Computed values

supported Sn_6 cluster on 1L PtSe2 (1T polytype), unreacted with the surface / rev-vdW-DF2 (remark: the same calculation in r2SCAN+rVV10 missed its lab check) / energy of the heaped or upright form less the flat-lying form -0.71 eV
SiO2 on Si0.75Ge0.25(110) strained to the silicon lattice, Si dangling bond (backed by three Si, a centre of the Pb family) near the interface, 0.7 Å into the Si0.75Ge0.25 from interface 2, total charge 0, reaction: Si• + HF → Si-F + H / r2SCAN+rVV10 (remark: one path at one site in one model; not checked against measurements) / reaction energy from separated reactants to separated products 0.41 eV
outward diffusion of O at the TiN(100) surface, the most weakly bound atom of an adsorbed layer of 5.6 O atoms/nm² (4 per cell), with the others left on the surface, from its most stable site up to 2.15 Å deep to that on the surface / rev-vdW-DF2 + harmonic transition-state theory (remark: not checked against measurements; a host atom moved far off its site; a lower route may have been missed) / log10 of the rate constant in s⁻¹ (200 °C) 9.5 / log10 of the rate constant in s⁻¹ (300 °C) 10.1 / log10 of the rate constant in s⁻¹ (400 °C) 10.5
Ta2N [P-31m, trigonal], vacancy-mediated zinc diffusion, on Ta's site, paired with a vacancy of Ta / RPBE on r2SCAN geometries (remark: the same calculation in r2SCAN missed its lab check) / activation energy of diffusion at a fixed vacancy concentration 3.18 eV
C54 TiSi2 (011) twin boundary with Sn substituting for Ti, 0.88 solute atoms per nm², with a the shortest axis and c the longest / RPBE (remark: not checked against measurements) / segregation energy from the same sort of site in bulk TiSi2 (negative if bound) (most stable site) -0.79 eV
zinc-blende SiC, W_Si, neutral, 2 unpaired electrons, 1e20 defects/cm³ / HSE06 (partly with r2SCAN force constants) + T-matrix and Boltzmann transport (remark: the same calculation in r2SCAN missed its lab check; leaves out scattering by the defect's spin or reorientation; from a small supercell, whose images affect the defect strongly) / lattice thermal conductivity at 300 K (free paths limited by boundaries to 20 nm) 31.7 W/(m K) / lattice thermal conductivity at 300 K (free paths limited by boundaries to 100 nm) 72.1 W/(m K) / lattice thermal conductivity at 300 K (free paths limited by boundaries to 1000 nm) 115 W/(m K)
beta-Si3N4, C_Si-C_Si pair, net spin 0 μB at charge 0 and 1 μB at charge -1, in a metastable form at charge -1 / HSE06 (remark: one charge is never the lowest (negative U); the pair isn't bound at some charges; such values missed their lab check) / emission width at 0 K (electron capture at charge 0) 0.56 eV / emission width at 0 K (hole capture at charge -1) 0.81 eV
W_Hf near the a-HfO2/monolayer WS2 interface, 2.2 Å into the amorphous HfO2 from interface 1, at a site bonded to 7 O / HSE06+D3(BJ) (remark: one site in one model; the defect moves or rebonds away from this site; this method missed its lab check) / isotropic W-183 hyperfine coupling of the atom with the most spin (charge state -1) -17.6 MHz
CH3C(CH2)NH2–NiSi(010) adsorption system (nickel/silicon surface termination, Miller indices in the b < a < c setting) / rev-vdW-DF2 / shortest bond from adsorbate C to surface Si 1.93 Å / shortest bond from adsorbate N to surface Ni 2.05 Å / C-C bond length within the adsorbate 1.53 Å / C-N bond length within the adsorbate 1.50 Å
indium gallium oxide (amorphous, 3 In per 1 Ga), Ga atom (bonded to 4 O; 3.95 Å from the defect) at interstitial H (charge +1; as a hydroxyl; nearest metals Ga at 2.4 Å, In at 2.6 Å, In at 2.7 Å, In at 3.4 Å and In at 3.6 Å) / LAK on r2SCAN geometries (remark: such values missed their lab check; a learned potential made the glass; the sign means little, as η is near 1) / quadrupole coupling C_Q of ⁷¹Ga -19.3 MHz
Ta2AlC [P63/mmc, hexagonal], N_i migration, in the slowest direction, along [001] / r2SCAN + harmonic transition-state theory (remark: not checked against measurements; one saddle of the network is mostly a move of host atoms, with an assumed prefactor) / log10 of the diffusivity in m²/s (100 °C) -93.0 / log10 of the diffusivity in m²/s (400 °C) -53.8 / log10 of the diffusivity in m²/s (800 °C) -35.7 / activation energy of diffusion (Arrhenius slope at 400 °C) 6.51 eV / log10 of the diffusion prefactor D0 in m²/s (400 °C) -5.1
a-SiO2 slab with a surface OH concentration of 4.1 per nm², reaction O-H* + O-SiHMe(OEt)* → (O)2SiHMe* + EtOH (later ligand exchange; following O-H* + SiHMe(OEt)2 → O-SiHMe(OEt)* + EtOH; the grafted Si is bonded to one O of the surface), 1.45 nm² cell / r2SCAN+rVV10 (remark: not checked against measurements; one patch of a glass that a learned potential made; the reference surface relaxed to a lower form) / reaction energy (to the separated products) 0.89 eV / reaction energy (to the adsorbed products, before desorption) 0.44 eV / desorption energy of the gaseous product 0.45 eV
monoclinic HfO2 [P21/c, monoclinic], Zr_Hf-Ca_Hf pair, charge -1, spin 1/2, about C1 symmetry, nucleus: Hf with 7 O at 2.03 to 2.34 Å, 2.04 Å from the atom with the most spin / HSE06 (remark: this charge is never the stable one; the isotropic part lacks core polarization) / principal ¹⁷⁷Hf hyperfine value (smallest in size) -24.6 MHz / principal ¹⁷⁷Hf hyperfine value (middle in size) -26.3 MHz / principal ¹⁷⁷Hf hyperfine value (largest in size) -28.6 MHz
reaction Al(N(CH3)2)I2* → AlI2* + N(CH3)2* on Al/Cu-terminated η2-CuAl(001) (axes b < c < a) / rev-vdW-DF2 (remark: the saddle has no imaginary mode on a rigid slab) / Al-N distance in the transition state (breaking bond) 3.80 Å / net Bader charge on the adsorbate in the transition state -0.86 e / zero-point correction to the forward barrier -0.08 eV
gallium zinc oxide (amorphous, 5 Ga per 1 Zn), O atom (bonded to 3 Ga; 2.67 Å from the defect) at an O vacancy holding one H (charge -1; as H on metal; the missing O was bonded to 2 Ga and 1 Zn; nearest metals Ga at 1.4 Å, Ga at 1.8 Å, Zn at 2.8 Å, Ga at 3.2 Å and Ga at 3.3 Å) / LAK on r2SCAN geometries (remark: such values missed their lab check; a learned potential made the glass; metals trap two of the electrons) / quadrupole coupling C_Q of ¹⁷O 5.38 MHz
Cl adatom on Co/Si-terminated CoSi(100) pre-dosed with CO at 3.4 nm⁻², 1.17 nm² cell / rev-vdW-DF2 (remark: this method missed its lab check on clean surfaces) / adsorption energy (negative if bound) -3.53 eV / change in adsorption energy from the clean surface (positive if weaker) -0.08 eV
luzonite Ga0.75Al0.25As, Pt_Ga, an ordered alloy / DD-RSH-CAM / highest stable charge 1 e / lowest stable charge -2 e
Nb_Cu in the outermost atomic layer of Cu(110) / BEEF-vdW on rescaled rev-vdW-DF2 geometries (remark: the same calculation in rev-vdW-DF2 missed its lab check on pure metals) / substitution energy (Nb taken from solid Nb, Cu returned to solid Cu) 2.12 eV / segregation energy (from the like site 3.7 Å deep, negative if this site is favored) 0.91 eV
reaction AlH(CH3)2* → Al(CH3)2* + H* on Al-terminated γ-TiAl(110) precovered with 17.5 F per nm², 1.37 nm² cell / RPBE//rev-vdW-DF2 (remark: the layer has a lower arrangement that the search missed; the barrier may be too high, as the path starts above the reactants' lowest state; the surface itself rearranges; the layer rearranges into a higher form than its reference, and a lower one may exist; the search may have missed a lower arrangement of the layer; may include a further rebuilding of the surface; it binds differently on the clean surface) / energy of the transition state less that on the clean surface, both relative to the gas 1.72 eV
bixbyite (Ia-3) In2O3 with a hydroxylated (111) face carrying bridging OH at an areal density of 3.4 nm⁻², C atom (in C5H7O2; bonded to H and 2 C) of reacted acetylacetone (enol) (split into C5H7O2 (on In) and H (on O)), coverage 0.56 per nm² / PBEsol ΔSCF on r2SCAN+rVV10 geometries (remark: not checked against measurements; other products may be lower) / core-level C 1s binding-energy shift (relative to C bonded to H and 2 C in gaseous Hacac) -1.52 eV
single CH4 molecule on free-standing monolayer hexagonal BN with a ten-atom hole made of two fused rings, each of the 8 atoms at its rim capped by one H, the relaxed defect's two sides differ, and one is called the upper, in its physisorption well on the upper side on the way in / r2SCAN+rVV10 / height of its centre of mass above the sheet's mid-plane 2.02 Å / lateral distance of its centre of mass from the defect's centre 0.15 Å / Bader charge of the molecule 0.00 e / shortest distance from the molecule's C to the sheet's H 2.86 Å / shortest distance from the molecule's H to the sheet's H 2.41 Å / longest C-H bond length in the molecule 1.092 Å
InP, Os_In, net spin 0 μB at charge +1 and 1 μB at charge 0 / r2SCAN (remark: such energies were too low in their lab check) / vertical emission energy if radiative (electron capture at charge +1) 0.07 eV / vertical photoionization energy (electron release from charge 0) 0.36 eV / vertical emission energy if radiative (hole capture at charge 0) 0.67 eV / vertical photoionization energy (hole release from charge +1) 0.96 eV
indium gallium oxide (amorphous, 1 In per 2 Ga), Ga atom (with a share of the trapped electrons; neighbours O at 1.83, 1.92 and 1.98 Å; nearest metal Ga at 2.47 Å; 1.69 Å from the defect) at an O vacancy (charge 0; the missing O was bonded to 2 Ga; nearest metals Ga at 1.6 Å, Ga at 1.7 Å, Ga at 2.6 Å, In at 3.3 Å and In at 3.5 Å) / LAK on r2SCAN geometries (remark: such values missed their lab check; a learned potential made the glass; the sign means little, as η is near 1) / quadrupole coupling C_Q of ⁷¹Ga 26.8 MHz / field-gradient asymmetry η 0.92
sodium and gallium co-doped ZnO, rocksalt phase, at 4.17% and 4.17% of the cation sites, respectively, stress-free, one quasi-random Zn44Na2Ga2O48 cell / PBEsol (remark: not checked against measurements) / lattice constant a 4.272 Å